When an ordered monolayer of the phosphonic acid C12H27O3P (R-PO(OH)2 → RPO3* + H2, R = dodecyl) on clean tungsten (110) surface (4.72 molecules per nm², 1 per cell) is calculated with rev-vdW-DF2 (remark: this kind of calculation missed its lab check), the monolayer thickness (from the uncoated surface's top atom to the molecules', not counting H) is 15.7 Å.
We ran rev-vdW-DF2 on an ordered monolayer of the thiol C6H6S (R-SH → RS* + ½ H2, R = phenyl) on clean copper (111) surface (4.55 molecules per nm², 2 per cell) (remark: this kind of calculation missed its lab check; without the metal adatoms that real thiolates bind) and found that its monolayer thickness (from the uncoated surface's top atom to the molecules', not counting H) is 5.7 Å.
We ran rev-vdW-DF2 on an ordered monolayer of the phosphonic acid C10H6F17O3P (R-PO(OH)2 → RPO3H* + H*, R = 1H,1H,2H,2H-perfluorodecyl, H* on a surface anion) on clean (001) surface of monoclinic HfO2 (2.53 molecules per nm², 2 per cell) (remark: this kind of calculation missed its lab check; protons moved, so the layer isn't quite the equation's product; includes a rearrangement of the surface) and found that its monolayer thickness (from the uncoated surface's top atom to the molecules', not counting H) is 11.1 Å.
When an ordered monolayer of the phosphonic acid C10H6F17O3P (R-PO(OH)2 → RPO3H* + ½ H2, R = 1H,1H,2H,2H-perfluorodecyl) on clean molybdenum (110) surface (3.58 molecules per nm², 1 per cell) is calculated with rev-vdW-DF2 (remark: this kind of calculation missed its lab check), the monolayer thickness (from the uncoated surface's top atom to the molecules', not counting H) is 15.4 Å.